Simulation summary

| Formula | Symmetry | Case | Theory | Remark | Result |
|---|---|---|---|---|---|
| ruthenium monoaluminide | No. 221 | self-supporting film (orientation (110), thickness 1.05 nm), slab of 5 atomic layers, ordered H adlayer (7.9 atoms/nm²) on the top surface, 300 K, transport along [1-10] | RPBE on rescaled r2SCAN geometries | not checked against measurements; functionals differ widely on its moments | ballistic-limit G/W (chemical potential shift Δμ = -0.2 eV) 13.3 G₀/nm; ballistic-limit G/W (chemical potential shift Δμ = -0.1 eV) 11.5 G₀/nm; ballistic-limit G/W (chemical potential shift Δμ = +0.1 eV) 8.68 G₀/nm; ballistic-limit G/W (chemical potential shift Δμ = +0.2 eV) 7.44 G₀/nm |
| Ir | Fm-3m | free-standing 0.19 nm thick (100) film, 1 atomic layer, 300 K, current along [011] | RPBE on rescaled r2SCAN geometries | not checked against measurements; the relaxation wasn't fully converged; functionals differ widely on its moments | ballistic conductance normalised to width 6.92 G₀/nm; ballistic electrical conductance divided by cross-section area 2.76 ×10¹⁵ S/m²; ballistic conductance per area normalized to the bulk value 1.38; (σ/τ)/(σ/τ)_bulk at equal constant τ 1.51; percentage of ballistic conductance carried by majority-spin electrons 39 % |
| Cu | Fm-3m | free-standing 3.03 nm thick (110) film, 24 atomic layers, 300 K, current along [1-10] | RPBE on rescaled r2SCAN geometries | not checked against measurements | ballistic conductance normalised to width 44.0 G₀/nm; ballistic electrical conductance divided by cross-section area 1.09 ×10¹⁵ S/m²; ballistic conductance per area normalized to the bulk value 0.979; (σ/τ)/(σ/τ)_bulk at equal constant τ 0.931 |
| Mo | Im-3m | free-standing 3 nm thick (100) film, 19 atomic layers, 300 K, current along [001] | PBEsol + non-self-consistent spin-orbit coupling on rescaled r2SCAN geometries | not checked against measurements | ballistic conductance normalised to width 29.1 G₀/nm; ballistic electrical conductance divided by cross-section area 0.757 ×10¹⁵ S/m²; ballistic conductance per area normalized to the bulk value 0.585; (σ/τ)/(σ/τ)_bulk at equal constant τ 0.383 |